## Y4TiO4Se4 (space group #12), missing Se atom, 4i Wyckoff site with reduced coordinates (0.12, 0, 0.63)
DD-RSH-CAM results
remark: further charges may be stable; By its imaginary polar vibration the perfect crystal would distort at 0 K, and these numbers are for the undistorted form
transition level below conduction band (+2/+1): 0.29 eV